DFT results

| Formula | System | Functional | Remark | Result |
|---|---|---|---|---|
| otherwise clean Ge(001)-2×1 | reaction GeH3* → GeH2* + H* (decomposition of an adsorbed fragment; the group's H moves to a surface Ge atom that is three or more bonds from its site) at the two atoms of one dimer (Ge-GeH3 and Sn-H), 2.56 nm² cell | HSE06-D3(BJ)//r2SCAN+rVV10 | not checked against measurements | energy change of the reaction 0.61 eV; reaction energy into the product at the optimal site identified -0.31 eV |
| loss of one O atom from adsorbed HCOOH to the Mo(110) surface, leaving CHOH* and O*, at a CH2CHCH2 precoverage of 2.7 per nm² | 1.12 nm² cell | rev-vdW-DF2 | this method missed its lab check on clean surfaces' barriers | activation energy (E_a) relative to the adsorbed reactant state 0.43 eV; E_TS(covered) − E_TS(clean), both relative to the gas phase 0.24 eV |